Calculated properties

compound	case	theory	remark	transition-state level, with the zero of energy at the separated reactants [eV]	ΔE‡ (from the adsorbed state) [eV]
a-SiO₂ (4.1 OH/nm²)	reaction [C6H4N3]* + Hf(NMe2)4 → NMe2* + [C6H4N3]Hf(NMe2)3 (Hf(NMe2)4 = tetrakis(dimethylamido)hafnium) at a full inhibitor layer of benzotriazole (bound by benzotriazole + OH* → C6H4N3* + H2O; 2.1 per nm²), simulation cell cross-section 1.45 nm²	ωB97M-V//r2SCAN+rVV10	not checked against measurements; an unconfirmed saddle; one patch of a glass that a learned potential made; the slab has a lower form	-0.44	0.56